Simulation summary

wurtzite AlN (space group P63mc), vacancy of Al next to interstitial H, charge +1, spin 3/2, about Cs symmetry, nucleus: H with 1 N at 1.02 Å, part of the defect, 2.61 Å from the atom with the most spin by HSE06 (remark: a state with opposed spins is lower; the ground state is unsure) → principal ¹H hyperfine value (smallest in size) -1.78 MHz, principal ¹H hyperfine value (middle in size) -1.85 MHz, principal ¹H hyperfine value (largest in size) 4.05 MHz
SiC (space group P6<sub>3</sub>mc), Hf substituting for Si at the (0001) stacking fault, (4,1) in Zhdanov notation,, 4H stacking, Zhdanov numbers ordered toward the Si-polar face, net charge 0, vs. its bulk k site by r2SCAN (VASP) (remark: not checked against measurements) → site energy (0.3 Å from the fault's middle towards the cation face, in cubic stacking) 0.205 eV, site energy (2.2 Å from the fault's middle towards the anion face, in cubic stacking) 0.214 eV, site energy (2.8 Å from the fault's middle towards the cation face, in hexagonal stacking) 0.200 eV, site energy (4.7 Å from the fault's middle towards the anion face, in cubic stacking) 0.009 eV, site energy (10.4 Å from the fault's middle towards the cation face, in hexagonal stacking) 0.231 eV
otherwise clean silicon (001)-(2×1) surface, reaction PHC(CH3)3* → PC(CH3)3* + H* (decomposition of an adsorbed fragment; the group's H moves to a surface Si atom that is three or more bonds from its site, and its P atom bonds to a surface Si atom that is two bonds from its site) at the two atoms of one dimer (Si-PHC(CH3)3 and Si-H), lateral cell area of 2.36 nm² by rev-vdW-DF2//r2SCAN+rVV10 (remark: r2SCAN+rVV10 missed its lab check on barriers) → activation barrier 0.91 eV, reverse barrier 1.22 eV
4 ML thick MoS<sub>2</sub> film stacked as AbA-CaC-AcA-CbC, atomic planes listed from the bottom, A/B/C for anions and a/b/c for cations by LDA (remark: not checked against measurements; the LDA lacks long-range dispersion) → interlayer binding energy (per interface) 12.71 meV/Å²
Ga<sub>2</sub>O<sub>3</sub> with an amorphous structure, O atom (bonded to 3 Ga; 2.91 Å from the defect) at interstitial H (charge +1; as a hydroxyl; nearest metals Ga at 2.5 Å, Ga at 2.7 Å, Ga at 2.8 Å, Ga at 2.8 Å and Ga at 2.8 Å) by r2SCAN (remark: not checked against measurements; a learned potential made the glass; without the cell's charged background, about 0.2 eV higher per unit of positive charge; with the core hole its sign may differ) → initial-state O 1s binding-energy shift (relative to its element's mean in the defect-free film) 0.23 eV, initial-state O 1s binding-energy shift (relative to the same atom without the defect) 0.10 eV
monoclinic ZrO<sub>2</sub>, tantalum incorporated on the zirconium sublattice, lowest-energy configuration for each charge state by r2SCAN (remark: not checked against measurements) → relaxation volume (charge +1, Fermi level at the valence band top) -5.0 Å³, relaxation volume (charge +1, Fermi level at the conduction band bottom) -4.8 Å³, slope of the formation energy with tensile biaxial strain in the (001) plane (charge +1, Fermi level at the valence band top) 105 meV/%, slope of the formation energy with tensile strain under uniaxial stress along [100] (charge +1, Fermi level at the valence band top) 60 meV/%
C (space group Fd-3m), S on C's site, neutral, 1e20 defects/cm³ by r2SCAN + T-matrix and Boltzmann transport (remark: this method missed its lab check) → reduction of the lattice thermal conductivity at 300 K 80 %, added thermal resistivity at 300 K 1.7 m K/kW
the gas-phase protolysis AlH(CH3)2 + N2H4 → AlH(NH2NH)(CH3) + CH4 by PW6B95-D3(BJ)//ωB97X-D3(BJ) → reaction enthalpy at 298 K -108.5 kJ/mol